First-principles data

We ran HSE06+D3(BJ) on a Cl_Se (q = 0) center (site 3 of 3) in WSe₆ICl₆ (P-1, #2) (28-atom host supercell) (remark: doubtful: the run may have ended in a false, metastable or unconverged electronic or spin state) and found that its density of electronic states g(E) within roughly 0.4 eV on either side of the Fermi level is 0.376 states/eV per atom.
When a V_Ta (q = 0) center (site 2 of 3) in MoTa₃ (Pmma, #51) (32-atom host supercell) is calculated with hybrid DFT (HSE06), the density of electronic states g(E) within roughly 0.4 eV on either side of the Fermi level is 0.737 states/eV per atom.
When a Nᵢ (q = 0) center in RuBa₃N₃ (P6₃/m, #176) (28-atom host supercell) is calculated with DFT (r2SCAN), the density of electronic states g(E) within roughly 0.4 eV on either side of the Fermi level is 0.631 states/eV per atom.
We ran DFT (r2SCAN) on a Ni_Ru (q = 0) center in RuNiLaGe₂ (I-4m2, #119) (25-atom host supercell) and found that its density of electronic states g(E) within roughly 0.4 eV on either side of the Fermi level is 0.639 states/eV per atom.
When a P_As (q = 0) center (next to 2 Nb and 4 Ta) in NbTaAsP (P1, #1) (24-atom host supercell) is calculated with DFT-PBEsol, the density of electronic states g(E) within roughly 0.4 eV on either side of the Fermi level is 0.219 states/eV per atom.
We ran DFT-PBEsol on Hg substituting for Cu (site 1 of 2) in Cu3AsS4 (Pmn21) (1 in 12) and found that its density of electronic states g(E) within roughly 0.4 eV on either side of the Fermi level is 0.288 states/eV per atom.
When a Fe_Nb center in Cr3Si-type AlNb₃ (site fraction 1/24) is calculated with rev-vdW-DF2, the density of electronic states g(E) within roughly 0.4 eV on either side of the Fermi level is 1.208 states/eV per atom.
When a Si_Sb center in BiTi₂Sc₂Sb (I4mm, #107) (site fraction 1/5) is calculated with r2SCAN+SOC, the density of electronic states g(E) within roughly 0.4 eV on either side of the Fermi level is 1.063 states/eV per atom.
We ran DFT (r2SCAN) on Zr3Co4Si4 (Immm) and found that its density of electronic states g(E) within roughly 0.4 eV on either side of the Fermi level is 0.653 states/eV per atom.
We ran DFT (r2SCAN) on a V_Ba (q = 0) center in Sn₃Pd₄SrBa₂ (P-4m2, #115) (30-atom host supercell) and found that its density of electronic states g(E) within roughly 0.4 eV on either side of the Fermi level is 0.527 states/eV per atom.
When a P_Al (q = 0) center (site 4 of 4) in Al₄N₃P (P3m1, #156) (32-atom host supercell) is calculated with optB88-vdW, the density of electronic states g(E) within roughly 0.4 eV on either side of the Fermi level is 0.019 states/eV per atom.
We ran DFT (r2SCAN) on a Nb_Ti (q = 0) center (site 3 of 3) in Al₂NbTi₃C₂ (P3m1, #156) (32-atom host supercell) and found that its density of electronic states g(E) within roughly 0.4 eV on either side of the Fermi level is 0.332 states/eV per atom.
When a V_Mo (q = 0) center in Al₄MoTi (I-4m2, #119) (48-atom host supercell) is calculated with hybrid DFT (HSE06), the density of electronic states g(E) within roughly 0.4 eV on either side of the Fermi level is 0.393 states/eV per atom.
When RuIrSr₄O₈ (Cmmm, #65) is calculated with BLYP, the density of electronic states g(E) within roughly 0.4 eV on either side of the Fermi level is 0.380 states/eV per atom, the spin polarisation in the vicinity of the Fermi level is -7.73 % and the maximum local spin moment is 1.183 μB.
When Cr substituting for W in W4Mo5 (I4/mmm) (1 in 12) is calculated with DFT-PBEsol, the density of electronic states g(E) within roughly 0.4 eV on either side of the Fermi level is 0.615 states/eV per atom.
When a Cuᵢ (q = 0) center in Cu₄Au₂Pt (I4/mmm, #139) (28-atom host supercell) is calculated with DFT (r2SCAN), the density of electronic states g(E) within roughly 0.4 eV on either side of the Fermi level is 0.307 states/eV per atom.
We ran r2SCAN+D3(BJ) on a Ta_Hf center (site 2 of 2) in Ti₃ZrHf₂N₆ (P3m1, #156) (site fraction 1/8) (remark: doubtful: the average over energy may be far from the value at the Fermi level itself, and can even change the other way) and found that its density of electronic states g(E) within roughly 0.4 eV on either side of the Fermi level is 0.312 states/eV per atom.
We ran DFT (r2SCAN) on NbZr₂ (P4/nmm, #129) and found that its density of electronic states g(E) within roughly 0.4 eV on either side of the Fermi level is 1.371 states/eV per atom.
When W₃TaSSe₇ (Cm, #8) is calculated with optB88-vdW (remark: doubtful: a reported test of magnetic order or of stability may not show what is said of it), the density of electronic states g(E) within roughly 0.4 eV on either side of the Fermi level is 0.286 states/eV per atom.
When ZnCu₂Au (Pmmm, #47) is calculated with SG4, the density of electronic states g(E) within roughly 0.4 eV on either side of the Fermi level is 0.289 states/eV per atom.
When W₂Nb₂Ge₃Si₅ (Pmm2, #25) is calculated with DFT (r2SCAN), the density of electronic states g(E) within roughly 0.4 eV on either side of the Fermi level is 0.256 states/eV per atom.
When Zn₂Mg₇Ca₃ (R-3m, #166) is calculated with hybrid DFT (HSE06), the density of electronic states g(E) within roughly 0.4 eV on either side of the Fermi level is 0.490 states/eV per atom.
When a Hg_In center in InSb₃SeTe₅ (R3m, #160) (site fraction 1/4) is calculated with rVV10, the density of electronic states g(E) within roughly 0.4 eV on either side of the Fermi level is 0.333 states/eV per atom.
When Ti₂HfN₃ (P4/nmm, #129) is calculated with r2SCAN+SOC, the density of electronic states g(E) within roughly 0.4 eV on either side of the Fermi level is 0.383 states/eV per atom.